Calculated properties

BEEF-vdW on rev-vdW-DF2 geometries predicts that an ordered monolayer of the thiol C6H6S (R-SH → RS* + H*, R = phenyl, H* on a surface anion) on uncoated rutile-phase SnO2(110) (remark: not checked against measurements; sensitive to the slab's thickness; a small difference, which magnifies errors) has an incremental reaction energy per added molecule (2.33 → 3.11 nm⁻², negative if exothermic) of -0.7 eV and an incremental reaction energy per added molecule (3.11 → 4.66 nm⁻², negative if exothermic) of 0.3 eV.

r2SCAN+rVV10 on rev-vdW-DF2 geometries gives an ordered monolayer of the alcohol C8H18O (R-OH → RO* + ½ H2, R = octyl) on clean aluminum (111) surface (remark: not checked against measurements; a thicker slab binds a little more weakly; a small difference, which magnifies errors) an incremental reaction energy per added molecule (3.63 → 4.15 nm⁻², negative if exothermic) of -1.1 eV and an incremental reaction energy per added molecule (4.15 → 4.84 nm⁻², negative if exothermic) of -1.6 eV.

optB88-vdW on rev-vdW-DF2 geometries predicts that an ordered monolayer of the phosphonic acid C11H23O3P (R-PO(OH)2 → RPO3H* + ½ H2, R = undec-10-enyl) on bare Pt(111) (remark: not checked against measurements; a small difference, which magnifies errors) has an incremental reaction energy per added molecule (3.75 → 4.28 nm⁻², negative if exothermic) of -1.7 eV.

rev-vdW-DF2 gives an ordered monolayer of the carboxylic acid C7HF5O2 (R-COOH → RCOO* + H*, R = pentafluorophenyl, H* on a surface anion) on bare (10-10)-oriented GaN surface (remark: not checked against measurements; a small difference, which magnifies errors) an incremental reaction energy per added molecule (2.43 → 3.04 nm⁻², negative if exothermic) of -3.9 eV and an incremental reaction energy per added molecule (3.04 → 4.06 nm⁻², negative if exothermic) of -2.9 eV.